DFT results

Crystal, Symmetry, Functional, Result
InCu4Sc, "F-43m, cubic", DFT-r2SCAN, partial DOS of Sc 3d states at EF per eV and Sc atom 0.13; partial DOS of Cu 3d states at EF per eV and Cu atom 0.019; partial DOS of In 5s states at EF per eV and In atom 0.001; partial DOS of In 5p states at EF per eV and In atom 0.13
RbH, Pm-3m, r2SCAN shifted to the HSE06 gap, direct absorption onset at α = 10 μm⁻¹ 4.44 eV; direct optical absorption coefficient α at λ = 589 nm 0.00 per μm; maximum theoretical PV efficiency for a 0.5-micrometer-thick absorber (direct absorption only) 0.0 %